formula, symmetry, method, remark, result, experimental value
orthorhombic ZnAuLa3, #63, r2SCAN meta-GGA, -, states at the Fermi level per eV per atom of its element (La 5d) 0.91; states at the Fermi level per eV per atom of its element (La 4f) 0.10; states at the Fermi level per eV per atom of its element (Au 5d) 0.11; states at the Fermi level per eV per atom of its element (Zn 3d) 0.010, -
AuCu3-type Bi3La, -, r²SCAN+rVV10, -, computed band gap with spin-orbit coupling 0.00 eV, -
triclinic PtC10N2H8Cl4, #2, r²SCAN+rVV10, -, energy of formation -0.15 eV/atom, -
monoclinic C2H8Cl2N4NiS2, #9, r²SCAN+rVV10 shifted to the HSE06 gap, -, refractive index at long wavelengths 1.78; electronic permittivity 3.15; refractive index at 589 nm 1.81; birefringence at long wavelengths 0.173; birefringence at 589 nm 0.193; Abbe number 25, -
rhombohedral CoFe3Ta2, #166, r2SCAN meta-GGA, -, log moment slope with log volume 1.55; hydrostatic bulk modulus 203 GPa, -
rhombohedral TiBiS2, #166, r2SCAN meta-GGA, -, interband ε2 (3 eV) 6.5; interband ε2 (5 eV) 6.7, -
monoclinic Nd3Si2S8I, #15, r2SCAN meta-GGA, 4f levels left out, energy above hull 0.0 meV/atom; density 4.29 g/cm³; formation energy with spin-orbit coupling -1.680 eV/atom, "density 4.405 g/cm³ (single crystal, calculated from the X-ray cell)"
Nb3Ru3Pd2, Pmmm, r2SCAN meta-GGA, -, reflectance (450 nm) 59 %; reflectance (550 nm) 65 %; reflectance (633 nm) 64 %; reflectance (650 nm) 64 %, -